We ran r²SCAN+U on Ca4Al3CrSiBO14 (space group P1, #1) and found that its bulk-to-shear modulus ratio is 2.10, its longitudinal wave speed cL is 7.51 km s⁻¹, its shear-wave speed cs is 4.06 km s⁻¹, its mean sound velocity vm is 4.53 km s⁻¹, its Debye temp. is 587 K and its glass limit of κ_lat is 1.7 W/m-K.